Relaxed structures from a DFT study of N on O's site near the interface of amorphous HfO2 on amorphous InGa3Zn2O8

They can include metastable forms and reference structures, such as a clean host or a free molecule. Learned potentials proposed many of the starting structures, and made any amorphous part.

A periodic cell (Ga30Hf40In10NO159Zn20, charge +4, net moment 1 μB), relaxed in r2SCAN:
260
Lattice="11 0 0 0 11 0 0 0 25.96" pbc="T T T"
O 6.292 8.384 0.026
Ga 0.846 4.869 0.191
O 0.623 1.386 0.405
Ga 1.846 9.345 0.553
O 4.389 10.921 0.62
O 4.534 5.71 0.726
O 0.518 8.083 0.849
Zn 4.884 1.816 0.95
O 10.3 5.829 0.945
O 3.471 8.433 0.893
In 9.684 2.402 1.011
O 7.744 9.907 1.369
O 1.875 5.589 1.617
O 7.229 5.82 1.714
Zn 7.345 0.801 1.795
Zn 7.134 7.92 1.78
In 9.846 9.746 1.838
O 1.101 10.374 1.926
Zn 5.762 4.534 2.035
Ga 1.462 1.303 2.121
O 3.244 1.953 2.062
Ga 4.593 9.755 2.083
O 6.248 2.605 2.175
Zn 2.753 3.835 2.216
Ga 0.547 6.806 2.285
O 9.432 0.822 2.401
In 3.527 6.783 2.432
O 9.075 7.711 2.357
O 0.866 3.144 2.462
O 8.925 3.665 2.49
Ga 8.966 5.541 2.537
O 5.336 8.069 2.807
O 5.838 0.039 2.989
O 1.775 7.853 3.184
O 4.177 4.742 3.269
O 3.43 10.178 3.454
Zn 7.601 2.869 3.63
O 10.676 5.774 3.554
Zn 4.132 1.044 3.659
Ga 1.6 9.685 3.695
O 1.242 0.757 4.03
Ga 0.431 4.139 3.968
O 10.347 9.594 3.985
O 8.263 5.934 4.319
In 10.143 0.762 4.411
In 9.094 7.884 4.498
Ga 6.775 10.615 4.498
O 3.744 6.864 4.688
Ga 5.57 7.798 4.664
O 7.166 8.862 4.733
O 8.058 0.978 4.804
O 10.365 2.951 4.924
O 3.698 2.129 5.143
Ga 3.639 4.973 5.053
O 1.828 4.591 5.162
O 6.848 3.401 5.322
O 1.747 9.314 5.543
Ga 7.365 5.132 5.67
O 6.04 6.384 5.746
O 5.84 0.358 5.931
Ga 2.893 7.974 5.89
In 1.98 1.3 5.956
Zn 5.081 2.804 6.26
O 4.67 8.707 6.272
O 10.896 0.226 6.43
Ga 7.419 1.415 6.542
O 9.765 7.818 6.472
Zn 0.121 9.176 6.554
Ga 10.455 3.389 6.677
O 4.163 4.469 6.785
Ga 4.759 10.401 7.067
Zn 1.767 5.027 7.198
O 3.069 0.081 7.312
O 1.076 2.657 7.286
O 2.233 7.03 7.292
O 9.043 2.375 7.38
O 10.795 5.036 7.355
O 8.105 5.261 7.409
Zn 5.779 7.311 7.37
O 8.171 10.825 7.485
Ga 9.589 6.411 7.614
O 6.365 2.349 7.734
Ga 9.794 0.603 7.815
O 0.591 9.351 8.5
O 7.158 7.897 8.572
Ga 4.388 4.501 8.736
Ga 7.351 9.695 8.709
Ga 2.185 10.263 8.71
O 5.656 10.456 8.697
In 7.786 3.608 8.761
O 4.707 6.487 8.757
Ga 2.97 7.112 9.004
Zn 0.796 2.161 9.074
O 2.58 5.028 9.095
O 4.13 2.741 9.21
O 3.428 9.01 9.275
Zn 5.614 1.429 9.391
O 9.963 6.971 9.383
O 10.165 1.032 9.52
O 6.169 4.588 9.793
O 1.81 0.626 9.861
Ga 0.319 8.168 9.879
In 6.282 6.728 10.207
O 7.405 1.967 10.335
O 1.693 7.015 10.346
O 8.335 10.03 10.284
O 0.928 3.223 10.609
O 8.8 4.2 10.61
Ga 4.478 9.849 10.64
Ga 8.762 0.783 10.73
Ga 1.682 5.018 10.782
O 4.626 0.641 10.913
In 3.081 2.077 10.868
Ga 9.42 5.941 10.872
O 6.016 8.842 11.227
Zn 0.681 0.158 11.431
O 8.042 7.018 11.428
O 0.372 9.218 11.444
Zn 6.939 3.557 11.505
O 0.002 5.451 11.682
O 4.842 6.498 11.675
Ga 7.852 8.871 11.67
O 3.046 4.039 11.866
In 10.337 3.2 12.029
O 3.437 9.251 12.111
O 9.941 1.042 12.189
Ga 4.464 4.979 12.525
O 2.096 1.052 12.555
Zn 4.896 8.089 12.743
N 7.079 0.966 12.769
Ga 1.146 8.213 12.789
O 5.787 3.77 12.987
O 6.078 0.524 13.095
O 2.007 6.585 13.079
O 8.448 9.434 13.247
O 0.868 3.591 13.484
O 9.299 4.367 13.472
Zn 3.104 10.452 13.5
O 10.575 7.474 13.588
Hf 0.149 5.514 13.847
Zn 9.611 10.886 13.857
Hf 2.323 2.382 14.083
O 4.33 5.547 14.309
O 2.002 8.832 14.389
Zn 9.065 8.085 14.52
O 4.817 8.197 14.671
Hf 3.027 6.967 14.821
O 3.543 0.662 14.868
O 0.365 10.716 14.997
Hf 5.432 4.016 15.203
O 6.863 2.608 15.332
O 9.325 2.199 15.422
Hf 8.615 4.095 15.417
O 1.586 5.606 15.386
O 3.478 3.3 15.469
O 1.243 2.08 15.644
O 6.948 5.314 15.623
O 9.984 5.635 15.576
O 6.1 10.684 15.708
O 8.933 10.744 15.685
O 7.91 8.091 16.034
Hf 6.014 8.668 16.174
Hf 1.178 9.383 16.281
Hf 7.614 1.022 16.372
Hf 10.666 1.087 16.408
Hf 4.354 0.354 16.663
O 2.621 7.788 16.677
O 10.771 7.924 16.651
Hf 0.417 5.969 17.012
O 0.063 3.857 17.109
Hf 2.054 3.192 17.159
O 5.333 4.089 17.235
O 2.519 10.49 17.39
O 8.399 4.204 17.511
O 5.419 7.153 17.45
O 10.682 10.302 17.576
O 5.975 1.238 17.716
Hf 9.091 8.623 17.7
O 4.924 9.629 17.727
Hf 6.81 5.589 17.803
O 9.191 1.544 17.918
O 3.513 1.93 17.92
O 2.146 5.036 17.999
O 0.955 1.717 18.239
O 7.85 10.206 18.157
Hf 3.619 8.041 18.453
O 8.226 6.951 18.566
Hf 9.973 3.5 18.794
Hf 5.244 2.93 18.899
O 10.661 5.766 18.881
O 1.575 7.666 19.049
Hf 9.854 0.151 19.336
Hf 2.56 0.542 19.348
Hf 6.468 0.097 19.548
O 6.079 4.816 19.535
O 9.968 8.73 19.563
O 3.775 6.49 19.693
O 6.9 2.171 19.856
Hf 1.652 5.689 19.913
O 4.585 0.968 20.003
O 3.205 9.534 19.967
O 8.787 4.481 20.117
O 0.747 10.793 20.105
O 0.675 3.878 20.207
O 9.925 1.973 20.326
Hf 9.361 6.447 20.404
O 4.099 3.485 20.452
O 8.249 0.022 20.562
Hf 0.871 8.809 20.589
O 6.098 9.715 20.992
O 2.288 1.668 21.073
Hf 4.654 5.36 21.225
O 0.273 6.821 21.244
Hf 7.564 3.375 21.344
O 8.028 7.659 21.334
Hf 0.482 2.33 21.524
O 2.55 5.598 21.722
Hf 4.3 9.056 21.865
Hf 4.139 2.049 22.041
O 5.239 7.201 22.049
O 10.271 9.493 22
Hf 8.121 9.579 21.962
O 6.526 4.913 22.062
O 2.258 8.431 22.1
O 9.03 5.575 22.355
O 6.154 2.173 22.486
O 4.13 10.979 22.492
O 8.682 2.806 22.915
O 4.157 4.012 22.915
Hf 7.209 6.652 22.963
O 0.443 3.513 23.12
Hf 1.616 6.752 23.107
O 0.424 0.956 23.233
O 7.24 8.655 23.583
O 8.694 10.752 23.59
Hf 10.695 10.171 23.823
Hf 9.616 4.401 23.892
O 3.154 1.744 24.016
O 0.347 8.21 23.997
O 4.266 8.935 23.992
Hf 7.091 2.145 24.372
O 3.102 6.363 24.393
O 0.302 5.789 24.493
O 5.812 5.95 24.494
Hf 3.921 10.872 24.548
O 6.063 0.283 24.599
Hf 1.253 2.209 24.663
O 8.549 6.428 24.667
Hf 4.15 4.477 24.82
O 1.907 10.313 24.961
O 8.042 3.84 25.099
Hf 7.499 9.975 25.23
Hf 4.654 7.471 25.34
O 5.434 2.977 25.374
Hf 10.189 7.349 25.412
O 10.671 3.506 25.518
O 9.605 9.379 25.538
O 2.341 3.823 25.552
Zn 7.229 5.426 25.817
O 8.143 1.2 25.899

A periodic cell (Ga30Hf40In10NO159Zn20, charge +3, net moment 2 μB), relaxed in r2SCAN:
260
Lattice="11 0 0 0 11 0 0 0 25.96" pbc="T T T"
O 6.297 8.375 0.024
Ga 0.847 4.848 0.22
O 0.614 1.389 0.402
Ga 1.84 9.335 0.558
O 4.387 10.923 0.63
O 4.529 5.703 0.741
O 0.5 8.089 0.87
O 3.465 8.429 0.897
Zn 4.881 1.816 0.971
In 9.651 2.41 0.991
O 10.308 5.82 0.954
O 7.738 9.903 1.366
O 1.879 5.604 1.628
O 7.221 5.818 1.717
Zn 7.339 0.792 1.807
Zn 7.127 7.921 1.782
In 9.838 9.744 1.823
O 1.098 10.388 1.906
Zn 5.758 4.539 2.046
Ga 1.448 1.327 2.114
O 3.239 1.962 2.073
Ga 4.588 9.766 2.099
O 6.25 2.614 2.175
Zn 2.76 3.846 2.259
Ga 0.543 6.808 2.3
O 9.419 0.829 2.378
In 3.522 6.8 2.441
O 9.055 7.696 2.365
O 0.868 3.179 2.45
O 8.918 3.675 2.481
Ga 8.949 5.551 2.562
O 5.338 8.083 2.803
O 5.82 0.049 2.999
O 1.759 7.868 3.204
O 4.184 4.765 3.283
O 3.407 10.176 3.455
Zn 7.601 2.881 3.63
O 10.659 5.788 3.563
Zn 4.095 1.037 3.688
Ga 1.553 9.714 3.676
O 10.341 9.601 3.942
O 1.212 0.788 4.003
Ga 0.414 4.15 3.973
O 8.244 5.922 4.348
In 10.115 0.77 4.393
In 9.082 7.89 4.502
Ga 6.749 10.642 4.527
O 3.747 6.913 4.675
Ga 5.58 7.824 4.666
O 7.163 8.891 4.724
O 8.032 1.003 4.772
O 10.344 2.959 4.906
O 1.829 4.648 5.133
Ga 3.646 5.023 5.06
O 3.636 2.14 5.151
O 6.851 3.379 5.34
O 1.723 9.411 5.524
Ga 7.342 5.129 5.721
O 6.035 6.411 5.742
Ga 2.892 8.078 5.82
O 5.794 0.415 5.927
In 1.912 1.31 5.96
Zn 5.007 2.802 6.29
O 4.664 8.761 6.255
O 10.839 0.225 6.399
Ga 7.392 1.551 6.49
O 9.737 7.874 6.465
Zn 0.133 9.182 6.592
Ga 10.368 3.426 6.669
O 4.233 4.532 6.741
Zn 1.649 5.199 7.088
Ga 4.724 10.445 7.071
O 10.714 5.122 7.186
O 2.166 7.191 7.224
O 3.035 0.131 7.329
O 0.967 2.651 7.264
O 8.966 2.409 7.351
Zn 5.75 7.308 7.381
O 8.092 10.869 7.444
O 8.053 5.269 7.453
Ga 9.5 6.459 7.601
O 6.325 2.384 7.742
Ga 9.716 0.641 7.757
O 7.177 7.91 8.51
O 0.57 9.432 8.524
Ga 4.283 4.519 8.692
Ga 7.323 9.709 8.674
O 5.609 10.489 8.722
O 4.628 6.615 8.789
Ga 2.15 10.361 8.756
In 7.671 3.608 8.937
O 2.467 5.099 8.879
Ga 2.929 7.254 8.918
Zn 0.718 2.179 9.057
O 3.966 2.709 9.082
Zn 5.491 1.473 9.269
O 10.032 7.024 9.323
O 3.392 9.129 9.318
O 10.082 1.094 9.457
O 5.987 4.627 9.596
O 1.746 0.684 9.933
Ga 0.324 8.245 9.904
In 6.269 6.644 10.181
O 8.318 10.052 10.245
O 9.107 4.178 10.338
O 1.718 7.083 10.296
O 7.253 1.924 10.472
O 0.968 3.264 10.564
Ga 1.653 5.128 10.615
Ga 8.714 0.823 10.668
Ga 4.545 9.897 10.653
Ga 9.482 5.923 10.753
In 2.983 2.214 10.852
O 4.658 0.768 10.982
O 6.025 8.752 11.073
O 8.094 6.975 11.293
O 3.152 4.321 11.412
O 0.464 9.239 11.496
Zn 0.704 0.179 11.574
Ga 7.856 8.803 11.566
O 0.052 5.524 11.655
In 10.377 3.247 11.949
O 5.298 6.342 11.984
O 9.885 1.094 12.142
Zn 5.952 1.939 12.056
O 3.58 9.256 12.146
Ga 4.417 4.897 12.547
O 2.184 1.068 12.595
Zn 5.046 8.079 12.762
Ga 1.243 8.229 12.842
O 7.014 0.603 13.102
O 2.14 6.605 13.072
O 8.575 9.296 13.109
O 4.882 3.134 13.177
N 6.168 10.626 13.15
O 1.129 3.641 13.362
O 9.436 4.328 13.471
Zn 3.256 10.45 13.546
Zn 9.061 0.082 13.668
O 10.728 7.467 13.679
Hf 0.253 5.493 13.819
Hf 2.485 2.387 14.129
O 4.36 5.443 14.345
O 2.142 8.816 14.435
Zn 9.19 8.15 14.511
O 4.935 8.128 14.728
Hf 3.131 6.949 14.84
O 3.618 0.651 14.95
O 0.552 10.658 15.114
O 6.873 2.592 15.282
Hf 5.375 3.932 15.303
O 9.339 2.206 15.41
Hf 8.644 4.096 15.386
O 1.647 5.622 15.388
O 1.243 2.113 15.6
O 6.936 5.25 15.642
O 10.046 5.576 15.563
O 8.973 10.771 15.554
O 3.462 3.279 15.688
O 6.149 10.631 15.793
O 8.012 8.074 16.02
Hf 6.119 8.624 16.231
Hf 7.649 1.029 16.339
Hf 10.7 1.005 16.318
Hf 1.259 9.313 16.338
Hf 4.41 0.292 16.737
O 2.753 7.739 16.713
O 10.845 7.848 16.69
Hf 0.458 5.888 17.003
O 0.077 3.808 17.139
Hf 2.038 3.094 17.22
O 5.37 4.03 17.311
O 8.425 4.16 17.499
O 5.499 7.115 17.5
O 2.624 10.373 17.483
O 10.68 10.222 17.567
O 6.024 1.227 17.719
Hf 9.165 8.526 17.728
Hf 6.84 5.514 17.836
O 9.199 1.495 17.876
O 5.069 9.607 17.874
O 3.528 1.849 17.987
O 2.171 4.967 18.013
O 7.924 10.122 18.134
O 0.947 1.579 18.216
Hf 3.698 8.01 18.49
O 8.251 6.878 18.583
Hf 9.97 3.449 18.786
O 10.704 5.741 18.896
Hf 5.264 2.853 18.956
O 1.646 7.632 19.085
Hf 9.888 0.123 19.284
Hf 2.593 0.463 19.387
Hf 6.493 10.998 19.518
O 6.145 4.718 19.599
O 10.021 8.6 19.593
O 3.828 6.422 19.694
O 6.932 2.093 19.878
Hf 1.686 5.643 19.907
O 4.625 0.914 20.031
O 3.249 9.489 20.031
O 8.826 4.444 20.131
O 0.761 10.724 20.109
O 0.712 3.816 20.186
O 9.946 1.923 20.306
Hf 9.4 6.428 20.413
O 4.108 3.444 20.486
O 8.29 10.938 20.516
Hf 0.902 8.754 20.613
O 6.123 9.683 21.017
O 2.298 1.617 21.091
Hf 7.555 3.363 21.326
Hf 4.668 5.322 21.258
O 0.309 6.769 21.273
O 8.042 7.633 21.339
Hf 0.49 2.294 21.518
O 2.575 5.566 21.729
Hf 4.322 9.031 21.895
O 10.291 9.447 22.023
Hf 8.148 9.554 21.965
Hf 4.146 2.017 22.067
O 6.536 4.888 22.109
O 5.252 7.172 22.066
O 2.279 8.395 22.137
O 9.049 5.569 22.363
O 6.154 2.156 22.494
O 4.141 10.955 22.516
O 8.677 2.8 22.905
O 4.161 3.984 22.942
Hf 7.224 6.636 22.971
O 0.444 3.492 23.109
Hf 1.625 6.715 23.116
O 0.427 0.936 23.239
O 7.25 8.638 23.587
O 8.707 10.737 23.587
Hf 10.711 10.146 23.832
Hf 9.624 4.38 23.884
O 3.155 1.722 24.032
O 0.372 8.185 24.021
O 4.271 8.917 24.018
Hf 7.086 2.135 24.371
O 3.117 6.34 24.401
O 0.309 5.765 24.504
O 5.822 5.934 24.515
O 6.062 0.27 24.601
Hf 3.921 10.853 24.566
Hf 1.252 2.2 24.663
O 8.556 6.408 24.675
Hf 4.152 4.465 24.84
O 1.901 10.299 24.963
O 8.059 3.815 25.113
Hf 7.502 9.967 25.226
O 5.44 2.963 25.384
Hf 10.198 7.324 25.42
Hf 4.662 7.45 25.359
O 10.674 3.498 25.515
O 9.604 9.359 25.537
O 2.34 3.811 25.561
Zn 7.244 5.402 25.827
O 8.135 1.182 25.892

A periodic cell (Ga30Hf40In10NO159Zn20, charge +2, net moment 1 μB), relaxed in r2SCAN:
260
Lattice="11 0 0 0 11 0 0 0 25.96" pbc="T T T"
O 6.406 8.351 0.012
Ga 0.905 4.887 0.199
O 0.656 1.384 0.367
Ga 1.899 9.325 0.549
O 4.426 10.936 0.631
O 4.579 5.725 0.737
O 0.685 7.965 0.735
O 10.326 5.822 0.921
O 3.539 8.449 0.91
Zn 4.894 1.839 0.959
In 9.709 2.447 0.995
O 7.738 9.953 1.362
O 1.911 5.582 1.651
O 7.272 5.853 1.69
Zn 7.35 0.842 1.789
Zn 7.185 7.95 1.809
In 9.837 9.823 1.828
O 1.07 10.356 1.865
Ga 1.458 1.319 2.099
O 3.248 1.968 2.057
O 6.29 2.613 2.129
Zn 5.821 4.555 2.072
Ga 4.626 9.772 2.103
Zn 2.776 3.843 2.305
Ga 0.549 6.81 2.267
O 9.163 7.763 2.298
O 9.432 0.878 2.402
O 0.864 3.163 2.429
In 3.537 6.816 2.446
O 8.929 3.683 2.475
Ga 8.981 5.548 2.54
O 5.38 8.097 2.811
O 5.828 0.067 3.005
O 1.742 7.88 3.175
O 4.226 4.79 3.265
O 3.395 10.18 3.407
O 10.672 5.78 3.537
Zn 7.627 2.867 3.637
Zn 4.103 1.026 3.672
Ga 1.544 9.717 3.662
O 10.36 9.64 3.944
O 1.22 0.773 3.974
Ga 0.439 4.148 3.961
O 8.234 6.024 4.267
In 10.119 0.804 4.427
In 9.141 7.925 4.471
Ga 6.77 10.648 4.516
O 3.758 6.952 4.655
Ga 5.615 7.857 4.689
O 7.214 8.901 4.679
O 8.017 1.036 4.814
O 10.362 2.969 4.894
Ga 3.707 5.064 5.05
O 3.658 2.093 5.145
O 6.705 3.553 5.137
O 1.885 4.656 5.058
O 1.764 9.431 5.509
Ga 7.356 5.177 5.629
O 6.024 6.425 5.742
Ga 2.93 8.102 5.843
O 5.828 0.3 5.968
In 1.964 1.212 5.96
Zn 5.068 2.848 6.186
O 4.692 8.743 6.299
O 10.866 0.194 6.387
O 9.81 7.835 6.429
Ga 7.392 1.335 6.625
Zn 0.177 9.167 6.588
Ga 10.412 3.364 6.677
O 4.19 4.533 6.744
Zn 1.732 5.142 7.031
O 1.024 2.587 7.237
O 10.795 5.062 7.169
O 2.197 7.176 7.213
Ga 4.778 10.409 7.184
O 9.022 2.313 7.321
O 8.15 5.217 7.314
O 3.078 0.083 7.366
Zn 5.684 7.194 7.431
O 8.163 10.745 7.433
Ga 9.577 6.401 7.546
O 6.297 2.392 7.613
Ga 9.773 0.572 7.797
O 7.114 7.814 8.522
O 0.639 9.404 8.502
Ga 4.303 4.488 8.726
Ga 7.377 9.593 8.691
In 7.729 3.603 8.802
O 2.445 5.018 8.833
Ga 2.204 10.335 8.812
O 5.69 10.485 8.822
O 4.576 6.569 8.88
Ga 2.905 7.258 8.932
Zn 0.809 2.092 9.034
O 4.059 2.701 9.221
O 10.013 6.992 9.28
O 3.448 9.102 9.357
O 10.228 0.935 9.484
Zn 5.642 1.564 9.48
O 6.075 4.667 9.472
O 7.516 1.843 9.93
Ga 0.261 8.243 9.867
O 1.845 0.662 9.979
O 8.607 9.789 10.081
O 9.121 4.205 10.265
In 6.256 6.61 10.271
O 1.647 7.035 10.252
Ga 1.553 5.047 10.494
Ga 8.699 0.656 10.617
O 0.942 3.199 10.55
Ga 9.455 5.931 10.741
Ga 4.629 9.924 10.678
In 3.005 2.222 10.968
O 4.632 0.775 11.14
O 6.069 8.741 11.13
O 8.097 6.973 11.338
O 3.093 4.372 11.357
Zn 0.609 0.188 11.501
O 0.476 9.208 11.464
O 0.031 5.475 11.643
Ga 7.913 8.859 11.57
O 7.206 0.04 11.775
In 10.26 3.176 11.833
O 9.881 1.062 12.107
O 5.246 6.37 12.08
O 3.678 9.289 12.192
O 2.031 1.047 12.649
Ga 3.801 5.446 12.569
Ga 1.193 8.133 12.779
Zn 5.123 8.137 12.849
N 7.098 0.728 12.934
Zn 5.398 1.522 12.896
O 2.331 6.649 12.999
O 8.541 9.216 13.203
O 1.055 3.613 13.396
O 9.31 4.253 13.395
O 4.248 2.86 13.541
Zn 2.96 10.415 13.481
Zn 8.844 0.086 13.646
O 10.7 7.349 13.564
Hf 0.097 5.372 13.801
Hf 2.323 2.31 14.25
O 4.128 5.417 14.415
O 1.989 8.772 14.423
Zn 9.202 8.032 14.521
O 4.912 8.148 14.805
O 3.312 0.487 15.002
Hf 3.09 7.075 14.952
O 6.652 2.643 15.125
O 0.466 10.668 15.135
Hf 8.381 4.109 15.241
Hf 5.067 3.901 15.332
O 1.476 5.788 15.326
O 9.149 2.275 15.509
O 9.864 5.502 15.523
O 6.714 5.25 15.606
O 5.942 10.772 15.643
O 8.792 10.797 15.565
O 1.022 2.183 15.791
O 3.302 3.074 15.977
O 7.985 8.006 16.012
Hf 7.431 1.099 16.223
Hf 10.474 0.94 16.283
Hf 6.145 8.808 16.285
Hf 1.17 9.35 16.393
O 10.75 7.858 16.64
Hf 4.192 0.387 16.74
O 2.682 7.842 16.769
Hf 0.302 5.869 16.964
O 10.856 3.912 17.333
O 8.158 4.03 17.397
O 5.234 4.079 17.353
Hf 1.783 3.044 17.476
O 5.502 7.223 17.521
O 10.522 10.186 17.539
O 2.421 10.497 17.611
O 5.919 1.263 17.712
Hf 9.052 8.499 17.738
O 4.806 9.678 17.663
Hf 6.723 5.549 17.758
O 8.818 1.243 17.916
O 2.082 5.031 17.868
O 7.455 9.767 17.998
O 0.317 1.599 18.202
O 3.35 1.828 18.245
Hf 3.735 8.014 18.503
Hf 9.561 3.099 18.579
O 8.282 6.781 18.579
O 10.868 6.057 18.946
Hf 5.309 2.898 18.993
O 1.778 7.782 19.223
Hf 10.168 0.101 19.34
Hf 6.652 0.079 19.48
Hf 2.896 0.304 19.606
O 6.169 4.773 19.578
O 3.844 6.313 19.596
O 10.016 8.727 19.581
O 7.085 2.212 19.841
Hf 1.748 5.686 19.83
O 1.068 3.757 20.042
O 8.951 4.363 20.012
O 3.679 9.453 20.049
O 4.833 0.963 20.133
O 0.991 10.653 20.123
O 10.005 1.911 20.402
Hf 9.43 6.332 20.35
O 8.429 10.879 20.371
O 4.181 3.44 20.539
Hf 0.81 8.692 20.721
O 6.277 9.773 21.048
O 2.419 1.555 21.157
Hf 4.681 5.329 21.238
Hf 0.63 2.408 21.439
Hf 7.684 3.436 21.395
O 0.297 6.752 21.357
O 8.2 7.624 21.374
O 2.624 5.632 21.707
Hf 4.484 9.047 21.933
Hf 8.206 9.575 21.936
O 5.349 7.184 22.004
O 10.345 9.575 22.008
Hf 4.255 2.049 22.128
O 6.529 4.888 22.102
O 2.365 8.441 22.111
O 8.978 5.368 22.255
O 6.259 2.19 22.5
O 4.235 10.971 22.54
Hf 7.269 6.63 22.933
O 8.726 2.785 22.995
O 4.187 4.011 22.96
O 0.495 3.543 23.063
Hf 1.71 6.759 23.113
O 0.497 0.979 23.232
O 7.292 8.646 23.559
O 8.746 10.745 23.584
Hf 10.762 10.216 23.846
Hf 9.674 4.402 23.908
O 0.368 8.226 23.948
O 4.353 8.922 24.05
O 3.222 1.734 24.066
Hf 7.159 2.155 24.404
O 3.193 6.375 24.402
O 0.374 5.8 24.485
O 5.888 5.956 24.501
O 6.118 0.29 24.623
Hf 1.302 2.229 24.642
O 8.654 6.374 24.573
Hf 3.96 10.856 24.582
Hf 4.204 4.49 24.859
O 1.955 10.288 24.953
O 8.133 3.83 25.175
Hf 7.547 9.98 25.212
O 5.492 2.99 25.38
Hf 10.252 7.367 25.393
Hf 4.739 7.458 25.39
O 10.746 3.512 25.499
O 2.388 3.846 25.54
O 9.673 9.393 25.567
Zn 7.307 5.442 25.805
O 8.224 1.187 25.884
